## tungsten-doped GeO<sub>2</sub> in the rutile (P42/mnm) structure (W on 2.08% of Ge sites, 7.5×10²⁰ W atoms per cm³), neutral dopant superlattice, lattice fixed at the undoped r2SCAN value, D<sub>2h</sub> site, without SOC
DFT-r2SCAN results
remark: not checked against measurements; another form is close in energy, and other methods may prefer it; dopant states pin the Fermi level, so the carrier count is an estimate
band centre of the lowest spin-majority W d band within the conduction band, measured from the valence band maximum: 2.77 eV
bottom of the lowest-lying majority-spin tungsten d band in the conduction band above the valence-band edge: 2.76 eV
majority-spin lowest W d band top in the conduction band, referenced to the valence band maximum: 2.78 eV
occupation of the lowest conduction-band W d level in the majority spin channel: 93 %
W weight of the lowest majority-spin W d level in the conduction band: 69 %

## Zn<sub>2</sub>SnO<sub>4</sub> (P<sub>4122</sub>) with 12.5% of the Sn sites occupied by W (1.5×10²¹ cm⁻³), periodically repeated neutral dopants, lattice constants fixed at the undoped r2SCAN values, no SOC
DFT-r2SCAN results
remark: not checked against measurements; dopant states pin the Fermi level, so the carrier count is an estimate
band centre of the lowest spin-majority W d band within the conduction band, measured from the valence band maximum: 2.55 eV
bottom of the lowest-lying majority-spin tungsten d band in the conduction band above the valence-band edge: 2.37 eV
majority-spin lowest W d band top in the conduction band, referenced to the valence band maximum: 2.73 eV
occupation of the lowest conduction-band W d level in the majority spin channel: 91 %
W weight of the lowest majority-spin W d level in the conduction band: 72 %